Calculated properties

monoclinic ZrO2 (space group P21/c, #14), (Cl_O–La_Zr) defect complex, charge +1, spin 1/2, on the O site with 3 Zr at a mean 2.09 Å, about C1 symmetry, nucleus: Cl with 2 O at 2.35 to 2.68 Å, 3 Zr at 2.49 to 2.97 Å and 1 La at 2.84 Å, part of the defect, 2.35 Å from the atom with the most spin by DD-PBE0 on HSE06 geometries (remark: this charge is never the stable one; the sign means little, as η is near 1) -> CQ(³⁵Cl) -21.0 MHz
gaseous CoCp(CO)(OH2), name: aqua(carbonyl)(cyclopentadienyl)cobalt by ωB97X-D3(BJ) (remark: a ground state's spin is unsure) -> q_Hirshfeld(Co) 0.10 e, total Hirshfeld charge of the cyclopentadienyl group -0.20 e, total Hirshfeld charge of the carbon monoxide ligand -0.06 e, Hirshfeld group charge of the coordinated H₂O 0.17 e, Co Hirshfeld spin population 1.86, Hirshfeld spin density on the cyclopentadienyl ligand 0.15
pristine Ru(0001), ordered monolayer of the carboxylic acid C12H22O2 (R-COOH → RCOO* + ½ H2, R = undec-10-enyl) by rev-vdW-DF2 (remark: this kind of calculation missed its lab check) -> SAM packing density with the lowest energy per adsorbate (3.97 vs 4.54 vs 5.29) 4.54 molecules/nm²
reaction 11 HfCpCl3(g) + 1/2 Si2Cl6(g) → Hf2Si(s) + 9 HfCl4(g) + 55/2 C2H2(g) by RPBE//rev-vdW-DF2 (remark: this method missed its lab check, putting depositions too far uphill) -> electronic contribution to the reaction energy 60.83 eV, ΔrG at 200 °C, pi = 1 bar for every gas 38.26 eV, ΔrG at 300 °C, pi = 1 bar for every gas 34.13 eV, ΔrG at 400 °C, pi = 1 bar for every gas 29.98 eV
wurtzite GaN (space group P63mc), Cd on Ga's site next to Si on Ga's site, charge +1, spin 1/2, about C1 symmetry, nucleus: Cd with 4 N at 2.13 to 2.27 Å, part of the defect, 2.27 Å from the atom with the most spin by HSE -> local spin population from Voronoi analysis 0.042 electrons, Ns↑ − Ns↓ in the atom's PAW sphere -0.017 electrons, spin-up minus spin-down p occupation in the atom's PAW sphere 0.024 electrons, d-projected spin magnetization within the atom's PAW sphere 0.041 electrons, f component of the site's PAW-sphere spin magnetisation 0.003 electrons
CoSi2 (space group Fm-3m, #225), point defect Bi_Co by r²SCAN (remark: not checked against measurements) -> Bi impurity formation energy, referenced to bulk Bi and bulk Co 5.23 eV
amorphous In-Ga oxide (In:Ga = 1:5), Ga atom (bonded to 5 O at 1.90 to 1.98 Å), defect-free, quenched sample 6 by r²SCAN (remark: such values missed their lab check; a learned potential made the glass) -> quadrupole interaction constant C_Q of the ⁷¹Ga nucleus 13.0 MHz, ηQ 0.53
Si2CN4 (space group Aea2), Sn on C's site by r2SCAN with HSE06 band edges + a polaron self-interaction correction (remark: a charge may not be stable; the host's gap may be too narrow) -> trap level Et − Ev (+1/0) 0.91 eV, trap depth Ec − Et (+1/0) 4.87 eV